| crystal | case | theory | remark | ⁶⁷Zn quadrupolar coupling constant C_Q [MHz] |
|---|---|---|---|---|
| a-InGaZnO₄ at a low density of 5.53 g/cm³ | Zn atom (bonded to 4 O at 1.97 to 2.10 Å), defect-free, quenched sample 8 | LAK on r2SCAN geometries | such values missed their lab check; a learned potential made the glass | 19.3 |